DFT results

Formula & Symmetry & Case & Theory & Remark & Formation energy [eV] \\
\hline
HfNbN$_2$ & P3m1 & neutral Va$_{Nb}$ defect, 36-site supercell, all Δμ = 0 relative to the elemental phases & SevenNet-0 (machine-learned potential) & - & 1.55 \\
α-GeTe & R3m & neutral Ge vacancy, 32-atom cell, Ge-rich & r2SCAN & doubtful: it includes the strain energy of another functional's geometry & 0.25 \\
hexagonal perovskite RbNiCl$_3$ & - & neutral Va$_{Ni}$ defect, 30-site supercell, all Δμ = 0 relative to the elemental phases & PBE & - & 1.79 \\
WMo$_3$SSe$_7$ & P3m1 & neutral Cu$_{i}$ defect, 36-site supercell, all Δμ = 0 relative to the elemental phases & rev-vdW-DF2 & - & 1.45 \\
CrSiTe$_3$ & - & neutral Va$_{Cr}$ defect in a sheet, 30-site supercell, all Δμ = 0 relative to the elemental phases & r2SCAN & - & 3.05 \\
Ti3Co3GeSi2 & P31m & neutral Si vacancy, 27-atom cell, from the pure elements & MACE-MPA-0 (machine-learned potential) & - & 3.60 \\
NbWMo$_2$S$_8$ & Pmm2 & neutral W$_{Mo}$ defect (site 2 of 2), 24-site supercell, all Δμ = 0 relative to the elemental phases & PBE+D3(BJ) & - & 0.16 \\
Hg$_2$TeSe & P-4m2 & neutral H$_{i}$ defect, 32-site supercell, all Δμ = 0 relative to the elemental phases & PBEsol & doubtful: it includes the strain energy of another functional's geometry & 0.34 \\
YAl$_2$Ge$_2$ & P-3m1 & neutral Va$_{Y}$ defect, 30-site supercell, all Δμ = 0 relative to the elemental phases & LDA & doubtful: it includes the strain energy of another functional's geometry & 2.92 \\
TiPt$_8$ & I4/mmm & neutral Va$_{Pt}$ defect (next to 11 Pt and 1 Ti), Pt-rich environment, 27 atoms per supercell & PBE & - & 1.39 \\
CdHgSSe & P3m1 & neutral Li$_{i}$ defect, 36-site supercell, all Δμ = 0 relative to the elemental phases & r2SCAN & - & -0.99 \\
Ga$_2$Al$_3$Sb$_5$ & Cm & neutral Al$_{Ga}$ defect (site 2 of 2), 30-site supercell, all Δμ = 0 relative to the elemental phases & PBE+D3(BJ) & doubtful: it includes the strain energy of another functional's geometry & 0.02 \\
GeSi$_2$N$_4$ & Pm & neutral Va$_{Si}$ defect (site 1 of 4), 28-site supercell, all Δμ = 0 relative to the elemental phases & MACE-MPA-0 (machine-learned potential) & - & 11.46 \\
Ba$_2$YTi$_3$O$_8$ & P4/mmm & neutral Va$_{Ti}$ defect (5-fold site), 28-site supercell, all Δμ = 0 relative to the elemental phases & SevenNet-0 (machine-learned potential) & - & 1.02 \\
α-Ge$_3$N$_4$ & - & neutral Va$_{Ge}$ defect (site 2 of 2), N-rich environment, 28 atoms per supercell & PBEsol & - & 9.01 \\
Heusler LiPd$_2$Ge & - & neutral Va$_{Ge}$ defect, 32-site supercell, all Δμ = 0 relative to the elemental phases & LDA & doubtful: it includes the strain energy of another functional's geometry & 2.59 \\
GeBi$_2$Se$_2$Te$_2$ & - & neutral Va$_{Te}$ defect (6-fold site) in a sheet, 28-site supercell, all Δμ = 0 relative to the elemental phases & PBE & - & 1.40 \\
RbAuSe & Cmcm & neutral Au vacancy, under +1.5% of biaxial strain in the (001) plane, 24-atom cell, from the pure elements & LDA & doubtful: it includes the strain energy of another functional's geometry & 0.71 \\
Li$_2$HfF$_6$ & P-31m & neutral Hf$_{Li}$ defect, 27-site supercell, all Δμ = 0 relative to the elemental phases & LDA & doubtful: it includes the strain energy of another functional's geometry & 4.78 \\
Ti$_3$MnO$_8$ & P6$_3$mc & neutral Va$_{O}$ defect (site 2 of 4), 24-site supercell, all Δμ = 0 relative to the elemental phases & PBE & - & 3.15 \\
LaNi2Ge2 & I4/mmm & neutral Ni vacancy, 25-atom cell, from the pure elements & PBEsol & - & 1.08 \\
Sr3P4 & P1 & neutral Sr vacancy (site 2 of 2), 28-atom cell, P-rich & MACE-MPA-0 (machine-learned potential) & - & 0.80 \\
Mg4Zn3O7 & C2/m & neutral O vacancy (site 4 of 4), 56-atom cell, from the pure elements & BLYP+D3 & doubtful: it includes the strain energy of another functional's geometry & 5.86 \\
HgZn$_2$S$_3$ & P6$_3$mc & neutral Va$_{Zn}$ defect (site 2 of 2), 36-site supercell, all Δμ = 0 relative to the elemental phases & MACE-MPA-0 (machine-learned potential) & - & 3.31 \\
HfZr$_3$O$_8$ & Pmm2 & neutral Va$_{O}$ defect (site 2 of 6), 24-site supercell, all Δμ = 0 relative to the elemental phases & SevenNet-0 (machine-learned potential) & - & 6.09 \\
In2GaAlN4 & Cm & neutral N vacancy (site 6 of 8), 32-atom cell, from the pure elements & PBE & - & 2.54 \\
beta-Si$_3$N$_4$ & - & neutral Li$_{i}$ defect, Si-rich environment, 28 atoms per supercell & LDA & doubtful: it includes the strain energy of another functional's geometry & 1.73 \\
Pd$_2$TeSe$_3$ & P2$_1$ & neutral Pd$_{Te}$ defect, 24-site supercell, all Δμ = 0 relative to the elemental phases & PET-OMat-S (machine-learned potential) & - & 1.57 \\
Pt$_2$Ge & P31m & neutral Va$_{Pt}$ defect (10-fold site), Ge-rich environment, 27 atoms per supercell & PBEsol & - & -0.06 \\
Ga5AlAs6 & P1 & neutral As-on-Ga antisite (site 3 of 5), 24-atom cell, from the pure elements & PBEsol & doubtful & 1.91 \\
2H-GeC & - & neutral Ge$_{i}$ defect, Ge-rich environment, 48 atoms per supercell & PBE & - & 10.68 \\
GaAl$_2$N$_3$ & P3m1 & neutral Al$_{Ga}$ defect, biaxially strained by +2% in the (0001) plane ({111} in cubic notation), cell of 24 atoms, elemental reference states & PET-OMat-S (machine-learned potential) & - & -1.81 \\